| crystal | symmetry | system | theory | remark | hole effective mass (harmonic mean over directions) [mₑ] |
|---|---|---|---|---|---|
| Rh3CoAs4S4 | R3 | - | DFT-r2SCAN | - | 0.455 |
| YLiCs2I6 | Fm-3m | - | DFT-r2SCAN | doubtful | 0.928 |
| Ga2SiO5 | Pnma | - | DFT-PBEsol | - | 2.985 |
| ScGaMgSe2STe | P1 | fixed MgGaAlSe2STe cell | DFT-r2SCAN | - | 1.340 |
| ordered Al0.25Ga0.75N | Amm2 | - | TASK | - | 0.752 |
| ordered AlAs0.75Sb0.25 | P-4m2 | - | DFT (LDA) | - | 0.209 |
| AlCsS2 | R-3m | - | AK13 | - | 0.980 |
| NbTaSr4O9 | P3c1 | - | DFT-PBEsol | doubtful | 4.823 |